Simulation summary

The Sn_Hf-W_Hf complex in monoclinic hafnium(IV) oxide (charge +1, spin 1/2, about C1 symmetry, nucleus: Hf with 7 O at 2.03 to 2.23 Å, 3.43 Å from the atom with the most spin) was studied in r²SCAN on HSE06 geometries (remark: hardly checked against measurements for such a metal; the isotropic part lacks core polarization), where its A_iso(¹⁷⁷Hf) equals 26.6 MHz and its ¹⁷⁷Hf anisotropic hyperfine parameter b (A∥ = a + 2b) equals 0.88 MHz.